Calculated properties

At the PET-OMat-S (machine-learned potential) level, the (010) surface of InAlPSb (Cc) (8.5 Å film) shows an E$_{surf}$ of 0.52 J/m2.